Computed values

crystal, case, functional, remark, result
Pca2_1 ZrO2 (011) slab in vacuum (8 cation layers), "substitutional N (positive side) and F (negative side) on O sites, 1 of each per 38 Å², polar c-axis", PBEsol on r2SCAN+rVV10 geometries, not checked against measurements; the bare film is only metastable, "energy change from the bare film (per pair of charges put on the faces, taking up HF and NH3 and giving off H2O, negative if favorable) 0.034 eV"
a free-standing (001) film of 6 cation layers cut from polar orthorhombic (Pca21) Hf0.5Zr0.5O2, "polar axis c, Hf and Zr in alternate planes, with 1 × (O replaced by N on the positive face and O replaced by F on the negative face) per 26 Å² cell", HSE06 on r2SCAN+rVV10 geometries, "not checked against measurements; rough, as the bare film leaves this phase", "energy change from the bare film (per pair of charges put on the faces, taking up HF and NH3 and giving off H2O, negative if favorable) 2.677 eV"
Pca2_1 HfO2 (011) slab in vacuum (8 cation layers), "c as polar axis, positive polar surface functionalized with NH2⁻ and negative one with H⁺, areal density 1 per 37 Å² each", one-shot HSE06 on r2SCAN+rVV10 orbitals and geometries, not checked against measurements; the bare film is only metastable, "energy change from the bare film (per pair of charges put on the faces, taking up NH3, negative if favorable) -2.143 eV"